Computed values

disilicon dinitride oxide [Cmc2$_{1}$, #36], Al-on-Si substitution complexed with interstitial H (Al$_{Si}$–H$_{i}$), charge +1, spin 1/2, about C1 symmetry, nucleus: O with 2 Si at 1.61 to 1.65 Å, 2.68 Å from the atom with the most spin
functional: DD-PBE0 on HSE06 geometries
isotropic ¹⁷O hyperfine coupling a: -0.66 MHz
axial ¹⁷O hyperfine coupling b (A∥ = a + 2b): -4.25 MHz
quadrupole coupling eQVzz/h of ¹⁷O: -5.23 MHz
net spin on the atom (in its Voronoi cell): 0.021 electrons

InGaZnO4 [P2/m], Ir on Ga's site, Ga and Zn ordered in rows, charge +1, spin 1/2, about Cs symmetry, nucleus: O with 1 Ir at 1.89 Å, 2 Zn at 2.05 to 2.07 Å and 1 Ga at 2.23 Å, 1.89 Å from the atom with the most spin
functional: HSE06
isotropic ¹⁷O hyperfine coupling a: -11.3 MHz
axial ¹⁷O hyperfine coupling b (A∥ = a + 2b): -21.3 MHz
quadrupole coupling eQVzz/h of ¹⁷O: -8.65 MHz
field-gradient asymmetry η: 0.58
net spin on the atom (in its Voronoi cell): 0.113 electrons
net s spin on the atom (in its PAW sphere): 0.002 electrons

α-quartz SiO2 [P3221], vacancy of O, charge +1, spin 1/2, about C1 symmetry, nucleus: O with 2 Si at 1.61 to 1.62 Å, 3.47 Å from the atom with the most spin
functional: PBEsol on HSE06 geometries
remark: this charge is never the stable one
isotropic ¹⁷O hyperfine coupling a: -3.86 MHz
axial ¹⁷O hyperfine coupling b (A∥ = a + 2b): -0.42 MHz
quadrupole coupling eQVzz/h of ¹⁷O: -5.14 MHz
net spin on the atom (in its Voronoi cell): 0.002 electrons

monoclinic hafnium dioxide [P2$_{1}$/c, #14], Mn-on-Hf substitution (Mn$_{Hf}$), charge -2, spin 5/2, about C1 symmetry, nucleus: O with 2 Hf at 1.96 to 2.05 Å and 1 Mn at 2.09 Å, 2.09 Å from the atom with the most spin
functional: PBEsol on HSE06 geometries
isotropic ¹⁷O hyperfine coupling a: -8.19 MHz
axial ¹⁷O hyperfine coupling b (A∥ = a + 2b): -1.33 MHz
quadrupole coupling eQVzz/h of ¹⁷O: 0.26 MHz
net spin on the atom (in its Voronoi cell): 0.068 electrons

antiferrodistortive strontium titanium oxide, Al-on-Ti substitution (Al$_{Ti}$), charge 0, spin 1/2, about C1 symmetry, nucleus: O with 2 Ti at 1.95 to 2.01 Å and 2 Sr at 2.64 to 2.65 Å, 2.72 Å from the atom with the most spin
functional: DD-PBE0 on HSE06 geometries
remark: this charge is never the stable one; some of the distortion may be the host's own
isotropic ¹⁷O hyperfine coupling a: -8.07 MHz
axial ¹⁷O hyperfine coupling b (A∥ = a + 2b): -12.8 MHz
quadrupole coupling eQVzz/h of ¹⁷O: -1.65 MHz
net spin on the atom (in its Voronoi cell): 0.076 electrons

monoclinic ZrO2 [P21/c], interstitial O, charge +1, spin 1/2, about C1 symmetry, nucleus: O with 1 O at 1.36 Å and 3 Zr at 2.19 to 2.79 Å, part of the defect and with the most spin
functional: DD-PBE0 on HSE06 geometries
remark: this charge is never the stable one
isotropic ¹⁷O hyperfine coupling a: -39.3 MHz
axial ¹⁷O hyperfine coupling b (A∥ = a + 2b): -101 MHz
net spin on the atom (in its Voronoi cell): 0.543 electrons

anatase (titania), N-on-O substitution complexed with interstitial H (N$_{O}$–H$_{i}$), charge +1, spin 1/2, about Cs symmetry, nucleus: O with 3 Ti at 1.92 to 1.99 Å, 2.61 Å from the atom with the most spin, mean of 2 alike
functional: DD-PBE0 on HSE06 geometries
remark: this charge is never the stable one
isotropic ¹⁷O hyperfine coupling a: -1.29 MHz
axial ¹⁷O hyperfine coupling b (A∥ = a + 2b): -1.97 MHz
quadrupole coupling eQVzz/h of ¹⁷O: -1.19 MHz
net spin on the atom (in its Voronoi cell): 0.010 electrons

HZO [Pc, #7], hafnium–oxygen divacancy (V$_{Hf}$–V$_{O}$), polar orthorhombic phase, Hf and Zr in alternate (001) planes, charge -1, spin 1/2, on the O site with 2 Hf and 1 Zr at a mean 2.11 Å, about C1 symmetry, nucleus: O with 2 Zr at 2.10 Å, 1 O at 2.22 Å and 1 Hf at 2.70 Å, with the most spin
functional: r²SCAN on HSE06 geometries
remark: this charge is never the stable one; in a test radical the isotropic part was over 25% off the all-electron value
isotropic ¹⁷O hyperfine coupling a: -79.4 MHz
axial ¹⁷O hyperfine coupling b (A∥ = a + 2b): -100 MHz